Calculated properties

CH2OH on Ru(10-15) precovered with C6H10 (2,3-dimethylbutadiene) at 1.2 per nm², 1.69 nm² cell, dmbd: 2,3-dimethylbutadiene by optB88-vdW//rev-vdW-DF2 (remark: the same calculation in rev-vdW-DF2 missed its lab check on clean surfaces; the clean surface's cell may differ in width) => ΔΔE_ads vs. clean surface (positive = weaker binding) -0.01 eV